{"formula": "fluorite-type CoSi2", "sg": "Fm-3m", "xc": "DFT (LDA)", "mean density of states in a window of roughly ±0.2 eV centred on EF [states/eV per atom]": 0.333, "average Fermi velocity [10⁵ m/s]": 7.623}
{"formula": "MgY2NiCd", "sg": "Cmmm", "xc": "LAK", "mean density of states in a window of roughly ±0.2 eV centred on EF [states/eV per atom]": 0.737}
{"formula": "NiPd3", "sg": "Pm-3m", "case": "keeping the Al3Ni lattice", "xc": "DFT (PBEsol)", "mean density of states in a window of roughly ±0.2 eV centred on EF [states/eV per atom]": 1.780, "spin polarisation in the vicinity of the Fermi level [%]": -54.50, "maximum spin magnetic moment on a single atom [μ_B]": 0.835}
{"formula": "HfN3NbW", "sg": "Imm2", "case": "16 GPa", "xc": "DFT (PBE)", "mean density of states in a window of roughly ±0.2 eV centred on EF [states/eV per atom]": 0.370}
{"formula": "CoFe3NiPd", "sg": "Amm2", "case": "+1.5% [001] uniaxial strain", "xc": "DFT (PBE)", "mean density of states in a window of roughly ±0.2 eV centred on EF [states/eV per atom]": 0.821, "spin polarisation in the vicinity of the Fermi level [%]": -65.41, "maximum spin magnetic moment on a single atom [μ_B]": 2.772}
{"formula": "L12 Ir3Zr", "sg": "Pm-3m", "xc": "DFT (LDA)", "mean density of states in a window of roughly ±0.2 eV centred on EF [states/eV per atom]": 0.659, "average Fermi velocity [10⁵ m/s]": 5.438}
{"formula": "Mg2CdZnSe4", "sg": "P4/mmm", "xc": "DFT (r2SCAN)", "remark": "doubtful", "mean density of states in a window of roughly ±0.2 eV centred on EF [states/eV per atom]": 0.062}
{"formula": "Mo3C2", "sg": "P63/mmc", "xc": "LAK", "mean density of states in a window of roughly ±0.2 eV centred on EF [states/eV per atom]": 0.575}
{"formula": "MnP-type CrP", "sg": "Pnma", "case": "biaxially strained by +0.75% in the (001) plane", "xc": "DFT (LDA)", "mean density of states in a window of roughly ±0.2 eV centred on EF [states/eV per atom]": 0.792, "energy relative to the unstrained structure [meV per atom]": 1.669, "average in-plane normal stress (+ tensile, − compressive) [GPa]": 3.100}
{"formula": "In2NP", "sg": "P3m1", "xc": "DFT (PBEsol)", "mean density of states in a window of roughly ±0.2 eV centred on EF [states/eV per atom]": 0.128}
{"formula": "ordered Hf0.25Ti0.75N", "sg": "Cmmm", "case": "+3% biaxial (100) strain at constant perpendicular cell length", "xc": "DFT (r2SCAN)", "mean density of states in a window of roughly ±0.2 eV centred on EF [states/eV per atom]": 0.439, "energy relative to the unstrained structure [meV per atom]": 35.61, "average in-plane normal stress (+ tensile, − compressive) [GPa]": 18.00}
{"formula": "MoReS2Se2", "sg": "Cm", "xc": "optB88-vdW", "mean density of states in a window of roughly ±0.2 eV centred on EF [states/eV per atom]": 0.414}
{"formula": "HfZrNbN3", "sg": "I4mm", "case": "-1% biaxial strain in the (110) plane", "xc": "DFT (PBEsol)", "remark": "doubtful: the average over energy may be far from the value at the Fermi level itself, and can even change the other way", "mean density of states in a window of roughly ±0.2 eV centred on EF [states/eV per atom]": 0.359}
{"formula": "GeNiPd3Si3", "sg": "Pm", "xc": "DFT (r2SCAN)", "mean density of states in a window of roughly ±0.2 eV centred on EF [states/eV per atom]": 0.254}
{"formula": "Al6TaTi", "sg": "Cmmm", "xc": "PBEsol+SOC", "mean density of states in a window of roughly ±0.2 eV centred on EF [states/eV per atom]": 0.294}
{"formula": "MoVSTe3", "sg": "P3m1", "xc": "LDA (VWN)", "mean density of states in a window of roughly ±0.2 eV centred on EF [states/eV per atom]": 0.583, "spin polarisation in the vicinity of the Fermi level [%]": -23.88, "maximum spin magnetic moment on a single atom [μ_B]": 0.381}
{"formula": "PtSe6SnW", "sg": "P3m1", "case": "0.5 GPa", "xc": "rev-vdW-DF2", "mean density of states in a window of roughly ±0.2 eV centred on EF [states/eV per atom]": 0.205}
{"formula": "MnPtTe2", "sg": "P-3m1", "xc": "DFT (r2SCAN)", "mean density of states in a window of roughly ±0.2 eV centred on EF [states/eV per atom]": 0.510, "average Fermi velocity [10⁵ m/s]": 6.180, "spin polarisation in the vicinity of the Fermi level [%]": -6.88, "maximum spin magnetic moment on a single atom [μ_B]": 4.105}
{"formula": "PtNi3Si4", "sg": "Pm", "case": "+1.5% biaxial strain in the (001) plane", "xc": "DFT (PBEsol)", "mean density of states in a window of roughly ±0.2 eV centred on EF [states/eV per atom]": 0.258, "energy relative to the unstrained structure [meV per atom]": 5.086, "average in-plane normal stress (+ tensile, − compressive) [GPa]": 4.339}
{"formula": "Li2MnO4Zn", "sg": "P-6m2", "xc": "DFT (PBE)", "mean density of states in a window of roughly ±0.2 eV centred on EF [states/eV per atom]": 0.493, "spin polarisation in the vicinity of the Fermi level [%]": 99.62, "maximum spin magnetic moment on a single atom [μ_B]": 2.908}
{"formula": "NaCl-type LuS", "xc": "revPBE", "mean density of states in a window of roughly ±0.2 eV centred on EF [states/eV per atom]": 0.405, "average Fermi velocity [10⁵ m/s]": 9.647}
{"formula": "CuLiNiTi", "sg": "P4mm", "xc": "DFT (PBE)", "remark": "doubtful: the average over energy may be far from the value at the Fermi level itself, and can even change the other way", "mean density of states in a window of roughly ±0.2 eV centred on EF [states/eV per atom]": 0.846}
{"formula": "B2 CoFe", "sg": "Pm-3m", "xc": "DFT (r2SCAN)", "mean density of states in a window of roughly ±0.2 eV centred on EF [states/eV per atom]": 0.249, "average Fermi velocity [10⁵ m/s]": 8.482, "spin polarisation in the vicinity of the Fermi level [%]": -0.65, "maximum spin magnetic moment on a single atom [μ_B]": 3.184, "expt.": "ordered moment 2.9 μB (for Fe)"}
{"formula": "ordered Ga2Se1.5Te1.5", "sg": "P2/m", "case": "keeping the Al4Se3Te3 lattice", "xc": "DFT (LDA)", "mean density of states in a window of roughly ±0.2 eV centred on EF [states/eV per atom]": 0.358}